Formula & Space group & Theory & Remark & Net moment [μB per atom] \\
\hline
orthorhombic HfCoH2 & Pnma & r2SCAN & - & 0.2 \\
tetragonal MnAlSi & P4/nmm & r2SCAN & - & 0.7 \\
rhombohedral Sc12V8C19 & R3m & r2SCAN & the magnetic order is undecided & 0.0 \\
LiSrGaO3 & Cc & r2SCAN & - & 0.0 \\
orthorhombic Ni7OsO8 & Fmm2 & r²SCAN+U & - & 0.0 \\
orthorhombic Hf6N2Po & P21212 & r2SCAN & - & 0.0 \\
Pd6AsS & C2 & HSE06 & - & 0.0 \\
trigonal Mg2ZnTe3O12 & P-31m & HSE06 & - & 0.0 \\
BaBeGeO4 & P21/c & r2SCAN & - & 0.0 \\
rhombohedral BaTaReO3(PO4)2 & R3 & r2SCAN & the magnetic order is undecided & 0.1 \\
monoclinic Ga2SiO5 & C2/m & HSE06 & - & 0.0 \\
cubic Sc8Ag4Ga3Sn & Pm-3m & PBEsol & - & 0.0 \\
orthorhombic Sr2PtO4 & Pbam & r2SCAN & - & 0.0 \\
monoclinic Zn7HfTaO4N5 & Cc & r2SCAN & - & 0.0 \\
GaAl3Sb2As2 & Pmn21 & r²SCAN+rVV10 & - & 0.0 \\
PtZr2N2 & P-3m1 & r2SCAN & - & 0.0 \\
tetragonal Ag2TiAl & P4mm & r2SCAN & the magnetic order is undecided & 0.0 \\
Rb2LiAlAs2 & P-4m2 & HSE06+D3 & - & 0.0 \\
Ni2NbSn & Fm-3m & r2SCAN & - & 0.0 \\
tetragonal RbKAgSeCl & P4/nmm & r²SCAN+rVV10 & - & 0.0 \\
trigonal Fe10Al6B & P-31m & r2SCAN & - & 1.4 \\
monoclinic TaSbO4 & Cc & r2SCAN & - & 0.0 \\
tetragonal KCa3Dy2Ru6Si6 & P4mm & r2SCAN & 4f moments left out & 0.0 \\
tetragonal NaCaPd6 & P4/mmm & r2SCAN & the magnetic order is undecided & 0.0 \\
tetragonal lanthanum gallate & P4/mbm & r2SCAN & - & 0.0 \\
triclinic ordered In2Te0.5Se2.5 & P1 & r2SCAN & - & 0.0 \\
triclinic Cr2Ti2O7 & P-1 & r²SCAN+U & - & 0.0 \\
Nb18N19 & C2 & r2SCAN & the magnetic order is undecided & 0.0 \\
trigonal Ca27PdC26Se9 & P3m1 & B3LYP & - & 0.0 \\
orthorhombic CsZr8Si8Sb4Te4 & Cmmm & r²SCAN+rVV10 & - & 0.0 \\
triclinic RbAuSn15Te15 & P1 & r2SCAN & - & 0.0 \\
hexagonal Ta4Rh3 & P6/mmm & r2SCAN & - & 0.0 \\